formula & system & theory & remark & solution energy (taking up bixbyite Gd2O3 and giving off rutile TiO2) [eV per Gd] & absolute change in vacuum-level offset upon doping [eV] \\
\hline
a free-standing (110) film of 6 cation layers cut from rutile (P42/mnm) TiO2 & 2×1 cell, bare, doped with 2 Gd for Ti and 1 O vacancy per 38 Å² cell, dopants in the middle layers & r2SCAN+rVV10 & not checked against measurements & 0.822 & 0.73 \\